First-principles data

1. trigonal Ti2SSeTe2 (P3m1, #156): HISS theoretical band-gap energy 0.00 eV
2. HgBe3S3Se (R3m), +2% uniaxial strain along [11-20]: mBJ theoretical band-gap energy 1.96 eV
3. trigonal GaSiCN (P3m1, #156), same cell size and shape as AlSiCN: DD-RSH-CAM theoretical band-gap energy 4.75 eV
4. trigonal MoHfSe2Te2 (P3m1, #156): vdW-DF3-opt2 theoretical band-gap energy 0.00 eV